CdCo2F6 (P-31m, no. 162)
functional: DFT (PBEsol)
Hill shear modulus: 19.82 GPa
E_Hill: 55.41 GPa
C11: 108.0 GPa
C12: 82.68 GPa
C13: 82.21 GPa
C33: 102.8 GPa